Simulation summary

Calculations on orthorhombic GeZr<sub>3</sub>O<sub>8</sub> (Pmm2) with LDA yield a calculated minimum direct energy gap of 2.169 eV.
With PBEsol, we obtain for tetragonal Ba<sub>4</sub>SrSn<sub>5</sub>O<sub>15</sub> (P4/mmm) a calculated minimum direct energy gap of 1.387 eV.
With PBEsol, we obtain for rocksalt sodium hydride (+1% (001) biaxial strain, out-of-plane dimension fixed) a calculated minimum direct energy gap of 4.471 eV.
With HSEsol, we obtain for tetragonal lead titanium oxide (PbTiO<sub>3</sub>) (P4mm) a calculated minimum direct energy gap of 3.448 eV.
With PBEsol, we obtain for rhombohedral CdMg<sub>4</sub>S<sub>5</sub> (R3m) a calculated minimum direct energy gap of 2.244 eV.
With HSE03, we obtain for WSn2 (P6222) a calculated minimum direct energy gap of 0.722 eV.
Experimentally, unstrained Cu2O (Pn-3m) has a band gap of 2.17 eV. Calculations on Cu2O (Pn-3m) (+2.4% biaxial strain in the (111) plane) with r2SCANh yield a calculated minimum direct energy gap of 1.500 eV.
With PBE, we obtain for orthorhombic TiWO<sub>5</sub> (Pmn2<sub>1</sub>) (+0.8% (001) biaxial strain) a calculated minimum direct energy gap of 2.019 eV.
With GW (G0W0 from LDA), we obtain for cubic perovskite potassium niobium oxide a calculated minimum direct energy gap of 3.319 eV.
With HSE06, we obtain for ScInAlN3 (P3m1) (-0.75% uniaxial strain along [11-20]) a calculated minimum direct energy gap of 2.914 eV.
Calculations on trigonal Sc<sub>3</sub>Al<sub>2</sub>BN<sub>6</sub> (P3m1) with rSCAN yield a calculated minimum direct energy gap of 3.040 eV.
With r²SCAN, we obtain for orthorhombic K<sub>2</sub>SbNbO<sub>6</sub> (Pmm2) (-2% (100) biaxial strain) a calculated minimum direct energy gap of 2.434 eV.
Calculations on monoclinic MgSn<sub>5</sub>O<sub>6</sub> (Cm) (+2.4% strain along [010], no Poisson relaxation) with HSE06+D3(BJ) yield a calculated minimum direct energy gap of 2.481 eV.
With LAK, we obtain for BaSrHf2O6 (No. 225) (ε_biax = -3.6% in the (001) plane) a calculated minimum direct energy gap of 4.441 eV.
Calculations on a freestanding sheet of titanium(IV) sulfide (TiS<sub>2</sub>) with HSE06 yield a calculated minimum direct energy gap of 1.175 eV.
With HSEsol, we obtain for WMo2Si6 (C222) (+0.75% biaxial strain in the (010) plane) a calculated minimum direct energy gap of 1.096 eV.
Calculations on InGaAl2O6 (No. 8) (uniaxial strain ∥ [100]: -3%) with HSE06@PBE yield a calculated minimum direct energy gap of 4.575 eV.
Calculations on monoclinic Sc<sub>2</sub>InAlN<sub>4</sub> (P2/m) (-1% (001) biaxial strain) with HSE06 yield a calculated minimum direct energy gap of 2.657 eV.
Calculations on rhombohedral PbMgSe<sub>2</sub> (R-3m) (external pressure of 1 GPa) with HSE06 yield a calculated minimum direct energy gap of 1.508 eV.
With HSE06, we obtain for rhombohedral Sc<sub>3</sub>GaO<sub>6</sub> (R3) a calculated minimum direct energy gap of 6.191 eV.
With HSE06@PBE, we obtain for tetragonal Mg<sub>3</sub>ZnO<sub>4</sub> (P4/mmm) (-3.6% strain along [001], no Poisson relaxation) a calculated minimum direct energy gap of 5.360 eV.
Calculations on monoclinic La<sub>2</sub>ScInO<sub>6</sub> (P2<sub>1</sub>/c) (-1.2% (001) biaxial strain) with HSEsol yield a calculated minimum direct energy gap of 6.182 eV.
With r²SCAN, we obtain for tetragonal InAlPSb (P-4m2) ([100] axis strained uniaxially by -3%) a calculated minimum direct energy gap of 0.299 eV.
Calculations on BiSbTe2 (P3m1) with PBE0@PBE (remark: doubtful: the step to a band edge, which was taken from another method's bands, may not hold here) yield a calculated minimum direct energy gap of 0.447 eV.
In experiments on GaAs (F-43m), the band gap is 1.42 eV (cubic, direct). With PBEsol+D3(BJ), we obtain for zinc-blende GaAs (F-43m) a calculated minimum direct energy gap of 0.342 eV.
Calculations on InGa2Al3N6 (P3m1) (-0.8% biaxial strain in the (10-10) plane) with PBE0 yield a calculated minimum direct energy gap of 3.165 eV.
With r2SCAN+D3(BJ), we obtain for a freestanding sheet of Zn<sub>2</sub>PBr (+0.75% uniaxial strain along the shortest lattice vector) a calculated minimum direct energy gap of 0.643 eV.
Calculations on rhombohedral SiGe (R-3m) ([11-20] axis strained uniaxially by +2%) with GW (G0W0 from PBE) yield a calculated minimum direct energy gap of 1.157 eV.
With optB88-vdW, we obtain for GeSn2N4 (P21/m) a calculated minimum direct energy gap of 0.569 eV.
Calculations on cubic AlB<sub>3</sub>P<sub>4</sub> (P-43m) (+1.5% strain along [111], no Poisson relaxation) with PBE yield a calculated minimum direct energy gap of 0.855 eV.
Calculations on orthorhombic Zn<sub>3</sub>S<sub>2</sub>Se (Imm2) (-1% (010) biaxial strain) with PBE0@PBE yield a calculated minimum direct energy gap of 3.657 eV.
Calculations on trigonal InGa<sub>3</sub>S<sub>4</sub> (P3m1) with HSE06@PBE yield a calculated minimum direct energy gap of 2.180 eV.